Computed values

InCuNa2P2 in P-4m2 by PBE -> wavenumber of the lowest-lying optical phonon at the Brillouin zone centre (negative if imaginary) 44.66 cm-1
KBeSb in P63mc by PET-OMat-S (machine-learned potential) (remark: without LO-TO splitting) -> maximum zone-center phonon frequency (no LO-TO splitting) 481 cm-1
GeSi2 in Cm, -1% uniaxial strain along [010] by PBEsol -> distance from Ge to its farthest first-shell neighbor 2.424 Å, average strain perpendicular to the loading direction 0.209 %
PtRuCuAl in Pmmm, at 9 GPa by PBEsol -> cell volume per atom 12.7 Å3/atom